DFT results

BaCuO2Br [Cmcm] / r2SCAN / n(Ba 5p) per atom summed over filled states: 5.9 / centroid of the occupied Ba 5p PDOS (E_VBM = 0): -10.95 eV / n(Cu 3d) per atom summed over filled states: 9.0 / centroid of the occupied Cu 3d PDOS (E_VBM = 0): -3.05 eV / n(O 2p) per atom summed over filled states: 5.1 / centroid of the occupied O 2p PDOS (E_VBM = 0): -2.68 eV
C34H35N3O2 [P1] / r2SCAN+rVV10 / n(C 2p) per atom summed over filled states: 2.8 / centroid of the occupied C 2p PDOS (E_VBM = 0): -4.86 eV / n(H 1s) per atom summed over filled states: 0.7 / centroid of the occupied H 1s PDOS (E_VBM = 0): -5.53 eV / n(O 2p) per atom summed over filled states: 4.6 / centroid of the occupied O 2p PDOS (E_VBM = 0): -3.50 eV
Sr2IrSn6 [Amm2] / r2SCAN / n(Ir 5d) per atom summed over filled states: 8.3 / DOS-weighted average of E − EF over occupied Ir 5d states: -2.44 eV / n(Sn 5s) per atom summed over filled states: 1.5 / DOS-weighted average of E − EF over occupied Sn 5s states: -7.20 eV / n(Sn 5p) per atom summed over filled states: 2.8 / DOS-weighted average of E − EF over occupied Sn 5p states: -2.50 eV
Ta2Co3Ni2 [C2/m] / r2SCAN / n(Ta 5d) per atom summed over filled states: 4.2 / DOS-weighted average of E − EF over occupied Ta 5d states: -3.12 eV / n(Co 3d) per atom summed over filled states: 7.8 / DOS-weighted average of E − EF over occupied Co 3d states: -2.36 eV / n(Ni 3d) per atom summed over filled states: 8.8 / DOS-weighted average of E − EF over occupied Ni 3d states: -2.20 eV
Fe3Al13 [R3c] / r2SCAN / n(Fe 3d) per atom summed over filled states: 7.2 / DOS-weighted average of E − EF over occupied Fe 3d states: -1.96 eV / n(Al 3p) per atom summed over filled states: 2.1 / DOS-weighted average of E − EF over occupied Al 3p states: -4.55 eV
K3YIn2O6 [C2/m] / r2SCAN / n(K 3p) per atom summed over filled states: 6.0 / centroid of the occupied K 3p PDOS (E_VBM = 0): -12.13 eV / n(Y 4d) per atom summed over filled states: 1.2 / centroid of the occupied Y 4d PDOS (E_VBM = 0): -2.07 eV / n(In 5s) per atom summed over filled states: 0.6 / centroid of the occupied In 5s PDOS (E_VBM = 0): -4.06 eV
C16H17NO5S [P-1] / r2SCAN+rVV10 / n(C 2p) per atom summed over filled states: 2.7 / centroid of the occupied C 2p PDOS (E_VBM = 0): -4.64 eV / n(H 1s) per atom summed over filled states: 0.7 / centroid of the occupied H 1s PDOS (E_VBM = 0): -4.86 eV / n(O 2p) per atom summed over filled states: 4.5 / centroid of the occupied O 2p PDOS (E_VBM = 0): -3.78 eV
TiMoAl2 [P4/mmm] / r2SCAN / n(Ti 3d) per atom summed over filled states: 2.9 / DOS-weighted average of E − EF over occupied Ti 3d states: -1.95 eV / n(Mo 4d) per atom summed over filled states: 5.5 / DOS-weighted average of E − EF over occupied Mo 4d states: -2.30 eV / n(Al 3p) per atom summed over filled states: 2.3 / DOS-weighted average of E − EF over occupied Al 3p states: -3.61 eV
Cs2Mn3PuF12 [C2/m] / r2SCAN+U / n(Cs 5p) per atom summed over filled states: 6.0 / DOS-weighted average of E − EF over occupied Cs 5p states: -8.45 eV / n(Mn 3d) per atom summed over filled states: 5.0 / DOS-weighted average of E − EF over occupied Mn 3d states: -3.10 eV / n(Pu 6d) per atom summed over filled states: 1.0 / DOS-weighted average of E − EF over occupied Pu 6d states: -5.89 eV
Cs2CoTeO6 [C2/m] / r2SCAN+U / n(Cs 5p) per atom summed over filled states: 6.0 / centroid of the occupied Cs 5p PDOS (E_VBM = 0): -6.25 eV / n(Co 3d) per atom summed over filled states: 7.0 / centroid of the occupied Co 3d PDOS (E_VBM = 0): -3.51 eV / n(Te 5s) per atom summed over filled states: 0.7 / centroid of the occupied Te 5s PDOS (E_VBM = 0): -9.09 eV
C9H10NO12Tb [P-1] / r2SCAN+rVV10 / n(N 2p) per atom summed over filled states: 3.3 / centroid of the occupied N 2p PDOS (E_VBM = 0): -3.58 eV / n(H 1s) per atom summed over filled states: 0.4 / centroid of the occupied H 1s PDOS (E_VBM = 0): -6.40 eV / n(Tb 5d) per atom summed over filled states: 1.2 / centroid of the occupied Tb 5d PDOS (E_VBM = 0): -3.55 eV
Pd7SnSb2As2 [I4/mmm] / r2SCAN / n(Pd 4d) per atom summed over filled states: 9.2 / DOS-weighted average of E − EF over occupied Pd 4d states: -3.49 eV / n(Sn 5s) per atom summed over filled states: 1.4 / DOS-weighted average of E − EF over occupied Sn 5s states: -7.91 eV / n(Sn 5p) per atom summed over filled states: 2.5 / DOS-weighted average of E − EF over occupied Sn 5p states: -4.42 eV